Simulation summary

CdScPdNi (P4/nmm) was studied in PBEsol, where its density of states within about 0.4 eV of the Fermi level equals 0.457 states/eV per atom and its energy relative to the F-43m order equals 16.38 meV/atom.

FePd8Cu2 (C2/m) (+2% biaxial strain in the (001) plane, other dimensions held) was studied in r2SCAN, where its density of states within about 0.4 eV of the Fermi level equals 0.832 states/eV per atom, its spin polarisation near the Fermi level equals -30.77 %, its largest spin moment on one atom equals 3.659 μB, its energy relative to the unstrained cell equals 13.29 meV/atom and its mean in-plane stress, positive in tension equals 7.105 GPa.

Within PBEsol, Au12Zn3Sn (P4/mmm) is found to have a density of states within about 0.4 eV of the Fermi level of 0.335 states/eV per atom.

MnRuRhGa (R3m) (pressure: 6 GPa) was studied in PBEsol, where its density of states within about 0.4 eV of the Fermi level equals 0.614 states/eV per atom and its largest spin moment on one atom equals 3.069 μB.